Ga2O3 with an amorphous structure, Ga atom (bonded to 4 O at 1.78 to 1.89 Å), no defects, quench #8 / r2SCAN (remark: such values missed their lab check; a learned potential made the glass) / ⁷¹Ga quadrupolar coupling constant C_Q: -23.6 MHz / quadrupole asymmetry parameter η: 0.65
a-GaZnO (Ga:Zn = 2:1), Ga atom (bonded to 4 O; 3.57 Å from the defect) at interstitial H (charge +1; as a hydroxyl; nearest metals Ga at 2.4 Å, Ga at 2.6 Å, Zn at 2.6 Å, Ga at 2.6 Å and Zn at 3.2 Å) / r2SCAN (remark: such values missed their lab check; a learned potential made the glass) / ⁷¹Ga quadrupolar coupling constant C_Q: -14.3 MHz / quadrupole asymmetry parameter η: 0.16
a-InGaZnO (In:Ga:Zn = 2:3:1), Ga atom (bonded to 4 O at 1.80 to 1.94 Å), no defects, quench #5 / HSE06 on r2SCAN geometries (remark: such values missed their lab check; a learned potential made the glass) / ⁷¹Ga quadrupolar coupling constant C_Q: 27.2 MHz
a-GaZnO (Ga:Zn = 5:1), Ga atom (bonded to 5 O; 3.22 Å from the defect) at interstitial H (charge -1; as a hydroxyl; nearest metals Zn at 2.3 Å, Ga at 2.3 Å, Ga at 2.4 Å, Ga at 2.7 Å and Ga at 3.0 Å) / LAK on r2SCAN geometries (remark: such values missed their lab check; a learned potential made the glass; metals trap two of the electrons; includes a lasting rearrangement of the glass) / ⁷¹Ga quadrupolar coupling constant C_Q: -14.8 MHz
a-InGaO (In:Ga = 1:5), Ga atom (neighbours O at 1.93, 1.93, 1.95, 1.97 and 2.25 Å; H at 1.89 Å; nearest metal Ga at 2.97 Å; 1.89 Å from the defect) at interstitial H (charge -1; as H on metal; nearest metals Ga at 1.9 Å, In at 1.9 Å, Ga at 3.0 Å, Ga at 3.2 Å and Ga at 3.5 Å) / LAK on r2SCAN geometries (remark: such values missed their lab check; a learned potential made the glass; usually not the lowest form at this charge) / ⁷¹Ga quadrupolar coupling constant C_Q: -10.7 MHz / quadrupole asymmetry parameter η: 0.18
a-InGaO (In:Ga = 1:2), Ga atom (bonded to 4 O; 3.68 Å from the defect) at an O vacancy (charge 0; the missing O was bonded to 1 In and 2 Ga; nearest metals Ga at 1.6 Å, In at 1.7 Å, Ga at 1.9 Å, Ga at 3.0 Å and Ga at 3.4 Å) / r2SCAN (remark: such values missed their lab check; a learned potential made the glass) / ⁷¹Ga quadrupolar coupling constant C_Q: 21.0 MHz / quadrupole asymmetry parameter η: 0.64
a-InGaZnO (In:Ga:Zn = 1:4:1), Ga atom (bonded to 4 O; 3.05 Å from the defect) at an O vacancy (charge +2; the missing O was bonded to 3 Ga; nearest metals Ga at 2.3 Å, Ga at 2.3 Å, Ga at 2.9 Å, Zn at 3.0 Å and Ga at 3.0 Å) / r2SCAN (remark: such values missed their lab check; a learned potential made the glass; includes a lasting rearrangement of the glass) / ⁷¹Ga quadrupolar coupling constant C_Q: -16.8 MHz / quadrupole asymmetry parameter η: 0.34
a-InGaO (In:Ga = 1:1), Ga atom (neighbours O at 1.95, 1.95, 1.97 and 1.97 Å; H at 1.55 Å; nearest metal In at 2.82 Å; 1.55 Å from the defect) at interstitial H (charge -1; as H on metal; nearest metals Ga at 1.5 Å, In at 2.0 Å, In at 2.8 Å, Ga at 3.1 Å and In at 3.5 Å) / LAK on r2SCAN geometries (remark: such values missed their lab check; a learned potential made the glass; usually not the lowest form at this charge) / ⁷¹Ga quadrupolar coupling constant C_Q: -30.2 MHz / quadrupole asymmetry parameter η: 0.63
a-GaZnO (Ga:Zn = 1:2), Ga atom (bonded to 4 O; 3.60 Å from the defect) (the higher in coupling of 2 such) at an O vacancy holding one H (charge +1; as H on metal; the missing O was bonded to 1 Ga and 3 Zn; nearest metals Ga at 1.8 Å, Zn at 2.3 Å, Zn at 2.4 Å, Zn at 2.5 Å and Zn at 3.6 Å) / r2SCAN (remark: such values missed their lab check; a learned potential made the glass) / ⁷¹Ga quadrupolar coupling constant C_Q: 18.0 MHz / quadrupole asymmetry parameter η: 0.24
a-InGaZnO4 (low density, 4.75 g/cc), Ga atom (bonded to 4 O; 3.02 Å from the defect) at an O vacancy holding one H (charge +1; as H on metal; the missing O was bonded to 2 In and 1 Ga; nearest metals Ga at 1.7 Å, In at 2.2 Å, In at 2.3 Å, Ga at 3.0 Å and Zn at 3.1 Å) / LAK on r2SCAN geometries (remark: such values missed their lab check; a learned potential made the glass) / ⁷¹Ga quadrupolar coupling constant C_Q: 15.8 MHz
a-GaZnO (Ga:Zn = 1:1), Ga atom (with a share of the trapped electrons; neighbours O at 1.87, 1.93 and 1.95 Å; nearest metal Ga at 2.49 Å; 1.63 Å from the defect) at an O vacancy (charge 0; the missing O was bonded to 2 Ga and 2 Zn; nearest metals Ga at 1.2 Å, Ga at 1.6 Å, Zn at 2.4 Å, Zn at 2.4 Å and Zn at 3.4 Å) / r2SCAN (remark: such values missed their lab check; a learned potential made the glass) / ⁷¹Ga quadrupolar coupling constant C_Q: -18.3 MHz / quadrupole asymmetry parameter η: 0.44
a-InGaO (In:Ga = 2:1), Ga atom (bonded to 5 O; 2.62 Å from the defect) at interstitial H (charge -1; as H on metal; nearest metals In at 1.9 Å, In at 1.9 Å, Ga at 2.6 Å, In at 3.2 Å and Ga at 3.3 Å) / r2SCAN (remark: such values missed their lab check; a learned potential made the glass; usually not the lowest form at this charge; includes a lasting rearrangement of the glass) / ⁷¹Ga quadrupolar coupling constant C_Q: -19.1 MHz / quadrupole asymmetry parameter η: 0.40